## aluminium nitride (space group P63mc, no. 186), wurtzite, (10-10)[-12-10] shear, all other stress components relaxed
RPBE results
remark: not checked against measurements
engineering shear strain γ at the ideal shear strength: 23.1 %

## cleavage by aqueous HCl of the Ta–N bond in a TaO(OH)2-NHTaO(OH)2 cluster modeling the oxidized surface of tantalum nitride, 3 further explicit waters, etchant at 1 mol/L, its parts already together
ωB97M-V/C-PCM//B3LYP-D4 results
remark: this method missed its lab check; includes the metal's uptake of water; the metal may hold too few waters; forms with a further bridge, which can be much lower, were left out
ΔG of the reactant complex vs. separated reactants (25 °C): -149.5 kJ mol⁻¹
Gibbs free energy of the product complex relative to the separated reactants at 25 °C: -227.5 kJ mol⁻¹